Simulation summary

[TASK on r2SCAN+rVV10 geometries] ferroelectric o-phase (Pca21) Hf0.5Zr0.5O2 (001) layer between two grounded Ti-terminated TiN (111) contacts, cation-ordered monodomain film of 10 cation layers, rocksalt TiN electrodes strained to the film lattice, sharp interfaces, P relative to cubic fluorite (remark: the same calculation in HSE06 missed its lab check; the film became distorted at an interface): conduction-band offset from the electrode Fermi level (P away from the interface) = 1.07 eV, electron barrier Φ_e at the interface with positive bound polarization charge = 0.58 eV, φ_Bp at the interface where P points from the electrode into the film = 4.25 eV, Schottky barrier for holes Φ_Bp (P toward the contact) = 4.74 eV
[PBEsol with a finer k-mesh on r2SCAN+rVV10 geometries] a shorted capacitor of tetragonal (P4mm) PbTiO3 (001) between Pt(001) electrodes, 25 cation planes thick, ending in PbO, fcc Pt strained to fit the film, abrupt single-domain model (remark: the same calculation in HSE06 missed its lab check): conduction-band offset from the electrode Fermi level (P away from the interface) = 1.09 eV, electron barrier Φ_e at the interface with positive bound polarization charge = 0.76 eV, φ_Bp at the interface where P points from the electrode into the film = 0.60 eV, Schottky barrier for holes Φ_Bp (P toward the contact) = 0.94 eV
[spin-polarized r2SCAN+rVV10 on geometries relaxed without spin] a shorted capacitor of polar (Pca21) Hf0.5Zr0.5O2 (001) between VN(110) electrodes, 8 cation planes thick, ordered alloy, rock-salt VN strained to fit the film, single domain, polarization counted from cubic fluorite (remark: the same calculation in HSE06 missed its lab check; the electrode is strained by up to 6.4%; an electrode reconstructed; an interface reacted): conduction-band offset from the electrode Fermi level (P away from the interface) = 1.97 eV, electron barrier Φ_e at the interface with positive bound polarization charge = 1.63 eV, φ_Bp at the interface where P points from the electrode into the film = 2.65 eV, Schottky barrier for holes Φ_Bp (P toward the contact) = 2.99 eV
[PBEsol on r2SCAN+rVV10 geometries] short-circuited Pt/BaTiO3/Pt heterostructure (tetragonal P4mm film, all layers (001)-oriented), t_FE = 17 cation layers, BaO-terminated, film strain ε_xx = ε_yy = -1%, FCC Pt strained to the FE lattice, sharp interfaces, single domain (remark: the same calculation in HSE06 missed its lab check): conduction-band offset from the electrode Fermi level (P away from the interface) = 0.37 eV, electron barrier Φ_e at the interface with positive bound polarization charge = 0.79 eV, φ_Bp at the interface where P points from the electrode into the film = 1.49 eV, Schottky barrier for holes Φ_Bp (P toward the contact) = 1.07 eV
[HSE06 band edges on the r2SCAN+rVV10 line-up] short-circuited W(110)/wurtzite AlN(0001)/W(110) capacitor, monodomain ferroelectric 12 cation layers thick, bcc W strained to be commensurate with it, sharp interfaces (remark: this method missed its lab check): conduction-band offset from the electrode Fermi level (P away from the interface) = 2.18 eV, electron barrier Φ_e at the interface with positive bound polarization charge = 3.06 eV, φ_Bp at the interface where P points from the electrode into the film = 3.50 eV, Schottky barrier for holes Φ_Bp (P toward the contact) = 2.63 eV
[PBEsol in Quantum ESPRESSO on r2SCAN+rVV10 geometries] wurtzite-phase AlN (0001) layer between two grounded Nb-terminated NbN (111) contacts, MFM stack with abrupt interfaces, single-domain FE of 8 cation layers, rock-salt-phase NbN strained to the FE lattice (remark: the same calculation in HSE06 missed its lab check; an electrode reconstructed): conduction-band offset from the electrode Fermi level (P away from the interface) = 2.32 eV, electron barrier Φ_e at the interface with positive bound polarization charge = 1.83 eV, φ_Bp at the interface where P points from the electrode into the film = 1.88 eV, Schottky barrier for holes Φ_Bp (P toward the contact) = 2.36 eV
[HSE06 band edges on the r2SCAN+rVV10 line-up] short-circuited TiC(001)/BaTiO3(001)/TiC(001) heterostructure with BaTiO3 in the tetragonal P4mm phase, 16 cation planes thick, ending in TiO2 below and BaO above, rock-salt TiC strained to fit the film, abrupt single-domain model, polarized toward the top interface (remark: this method missed its lab check; the electrode is strained by up to 8.2%): conduction-band offset from the electrode Fermi level (P away from the interface) = 1.10 eV, electron barrier Φ_e at the interface with positive bound polarization charge = 0.75 eV, φ_Bp at the interface where P points from the electrode into the film = 2.22 eV, Schottky barrier for holes Φ_Bp (P toward the contact) = 2.58 eV
[r2SCAN+rVV10] short-circuited Al(111)/wurtzite ZnO(0001)/Al(111) capacitor, 8 cation planes thick, fcc Al strained to fit the film, single domain (remark: the same calculation in HSE06 missed its lab check; an electrode reconstructed; an interface reacted; sensitive to the k-mesh; carriers spilled into the film in r2SCAN+rVV10, so barriers and fields reflect a pinned band edge, not the interface): conduction-band offset from the electrode Fermi level (P away from the interface) = -0.64 eV, electron barrier Φ_e at the interface with positive bound polarization charge = -0.51 eV, φ_Bp at the interface where P points from the electrode into the film = 1.82 eV, Schottky barrier for holes Φ_Bp (P toward the contact) = 1.70 eV
[HSE06 band edges on the r2SCAN+rVV10 line-up] tetragonal (P4mm) BaTiO3(001) sandwiched between SrO-terminated SrRuO3(001) electrodes under short-circuit conditions, 17 cation planes thick, ending in TiO2, cubic perovskite SrRuO3 strained to fit the film, abrupt single-domain model, with Al in place of all the outermost cations at its top interface, polarized toward the top interface (remark: this method missed its lab check; sensitive to spin): conduction-band offset from the electrode Fermi level (P away from the interface) = 1.69 eV, electron barrier Φ_e at the interface with positive bound polarization charge = 1.73 eV, φ_Bp at the interface where P points from the electrode into the film = 1.64 eV, Schottky barrier for holes Φ_Bp (P toward the contact) = 1.60 eV
[PBEsol with a finer k-mesh on r2SCAN+rVV10 geometries] a shorted capacitor of tetragonal (P4mm) KNbO3 (001) between Ag(001) electrodes, 17 cation planes thick, ending in KO, fcc Ag strained to fit the film, abrupt single-domain model (remark: the same calculation in HSE06 missed its lab check; sensitive to the k-mesh; carriers spilled into the film in r2SCAN+rVV10, so barriers and fields reflect a pinned band edge, not the interface): conduction-band offset from the electrode Fermi level (P away from the interface) = 1.58 eV, electron barrier Φ_e at the interface with positive bound polarization charge = 0.86 eV, φ_Bp at the interface where P points from the electrode into the film = -0.04 eV, Schottky barrier for holes Φ_Bp (P toward the contact) = 0.68 eV
[TASK on r2SCAN+rVV10 geometries] a shorted capacitor of wurtzite Al0.67Sc0.33N (0001) between W(110) electrodes, 6 cation planes thick, ordered alloy with zigzag chains of the rarer cation, bcc W strained to fit the film, abrupt single-domain model (remark: the same calculation in HSE06 missed its lab check; the film is so thin that its interfaces distort its middle): conduction-band offset from the electrode Fermi level (P away from the interface) = 1.22 eV, electron barrier Φ_e at the interface with positive bound polarization charge = 1.88 eV, φ_Bp at the interface where P points from the electrode into the film = 2.73 eV, Schottky barrier for holes Φ_Bp (P toward the contact) = 2.08 eV
[spin-polarized r2SCAN+rVV10 on geometries relaxed without spin] ferroelectric o-phase (Pca21) Hf0.5Zr0.5O2 (001) layer between two grounded Hf-terminated HfN (111) contacts, cation-ordered monodomain film of 8 cation layers, rocksalt HfN electrodes strained to the film lattice, sharp interfaces, P relative to cubic fluorite (remark: the same calculation in HSE06 missed its lab check; the electrode is strained by up to 5.3%; the film became distorted at an interface): conduction-band offset from the electrode Fermi level (P away from the interface) = 0.86 eV, electron barrier Φ_e at the interface with positive bound polarization charge = 0.53 eV, φ_Bp at the interface where P points from the electrode into the film = 3.72 eV, Schottky barrier for holes Φ_Bp (P toward the contact) = 4.05 eV